First-principles data

## Tl4C2Ge (space group R3m)
r2SCAN+rVV10 results
DOS within ~0.2 eV of E_F: 0.346 states/eV per atom

## VHfSi4 (space group Amm2, no. 38), 5 GPa
GGA-PBEsol results
DOS within ~0.2 eV of E_F: 0.581 states/eV per atom

## Nb4Ta2C3 (space group P-3m1, no. 164), uniaxial strain ∥ [1-100]: -1.5%
GGA-PBE results
remark: doubtful
DOS within ~0.2 eV of E_F: 0.331 states/eV per atom

## CoFe3 (space group Pmm2, no. 25)
rSCAN results
DOS within ~0.2 eV of E_F: 1.347 states/eV per atom
mean magnitude of the group velocity on the Fermi surface: 2.791 10⁵ m/s

## GaCr3B4 (space group Pmmm, no. 47), +3.6% equibiaxial strain in (001), other strain components zero
GGA-PBE results
DOS within ~0.2 eV of E_F: 0.620 states/eV per atom

## NbMoN2 (space group P-3m1)
r2SCAN meta-GGA results
DOS within ~0.2 eV of E_F: 0.375 states/eV per atom

## NbTaN2 (space group P-6m2, no. 187), ε_biax = +3% in the (11-20) plane
GGA-PBE results
DOS within ~0.2 eV of E_F: 0.185 states/eV per atom
mean magnitude of the group velocity on the Fermi surface: 3.955 10⁵ m/s
E_strained − E_unstrained: 37.45 meV/atom
average in-plane stress (tensile positive): 18.03 GPa

## Al5AgTi2 (space group P2, no. 3)
GGA-PBE results
DOS within ~0.2 eV of E_F: 0.661 states/eV per atom

## Ge2Al2Te5 (space group P-3m1, no. 164)
rev-vdW-DF2 results
remark: doubtful
DOS within ~0.2 eV of E_F: 0.116 states/eV per atom

## Ta3Ti (space group R-3m, no. 166)
GGA-PBEsol results
DOS within ~0.2 eV of E_F: 1.563 states/eV per atom
mean magnitude of the group velocity on the Fermi surface: 4.000 10⁵ m/s
orientationally averaged unscreened plasma frequency: 7.044 eV
Drude ħω_p (ab-plane component): 6.993 eV
Drude plasma frequency for light polarized along c: 7.145 eV
(ρλ)_avg over directions: 4.884 10⁻¹⁶ Ω m²

## Ta2HfGe6 (space group C222, no. 21), -3% equibiaxial strain in (100), other strain components zero
SCAN results
DOS within ~0.2 eV of E_F: 0.225 states/eV per atom

## GeSi7 (space group R3, no. 146), ε_biax = -1.5% in the (0001) plane
GGA-PBE results
remark: doubtful
DOS within ~0.2 eV of E_F: 0.114 states/eV per atom

## NbTi2N3 (space group P-3m1, no. 164), ε_biax = +0.8% in the (0001) plane
GGA-PBE results
DOS within ~0.2 eV of E_F: 0.440 states/eV per atom

## ReCd2C2 (space group Imm2, no. 44)
GGA-PBEsol results
DOS within ~0.2 eV of E_F: 0.393 states/eV per atom

## NiCo2FeB2 (space group Cm, no. 8), ε_biax = +2% in the (001) plane
GGA-PBE results
DOS within ~0.2 eV of E_F: 0.998 states/eV per atom
spin polarization around the Fermi energy: -52.61 %
largest local magnetic moment (spin contribution): 2.094 μB
E_strained − E_unstrained: 6.018 meV/atom
average in-plane stress (tensile positive): 6.142 GPa

## Cu3AsSe4 (space group I-42m), +3% uniaxial strain along [100], other dimensions held
r2SCAN meta-GGA results
DOS within ~0.2 eV of E_F: 0.293 states/eV per atom
E_strained − E_unstrained: 5.048 meV/atom
uniaxial stress (tension positive): 2.595 GPa

## MnVP2 (space group P-3m1)
revPBE results
DOS within ~0.2 eV of E_F: 0.696 states/eV per atom
mean magnitude of the group velocity on the Fermi surface: 2.544 10⁵ m/s
spin polarization around the Fermi energy: -8.95 %
largest local magnetic moment (spin contribution): 1.902 μB

## Nb2PdTe6, two-dimensional crystal, isotropic in-plane strain of +1.5%
r2SCAN+rVV10 results
DOS within ~0.2 eV of E_F: 0.276 states/eV per atom

## CuAl (space group P-1, no. 2)
PW91 results
DOS within ~0.2 eV of E_F: 0.215 states/eV per atom

## Co2Cu3 (space group R-3m), +3% biaxial strain in the (0001) plane
LAK results
DOS within ~0.2 eV of E_F: 0.498 states/eV per atom
spin polarization around the Fermi energy: -48.00 %
largest local magnetic moment (spin contribution): 1.995 μB

## NbTaO4 (space group Cmmm, no. 65), 4 GPa
DFT-LDA results
DOS within ~0.2 eV of E_F: 0.471 states/eV per atom

## Al2Te3 (space group P-3m1, no. 164), +2.4% [11-20] uniaxial strain, lateral dimensions fixed
DFT-LDA results
DOS within ~0.2 eV of E_F: 0.333 states/eV per atom

## Al3CuNi (space group P3m1, no. 156)
BLYP results
DOS within ~0.2 eV of E_F: 0.203 states/eV per atom

## RuCaN2 (space group R3m, no. 160)
r2SCAN+rVV10 results
DOS within ~0.2 eV of E_F: 0.370 states/eV per atom
mean magnitude of the group velocity on the Fermi surface: 3.221 10⁵ m/s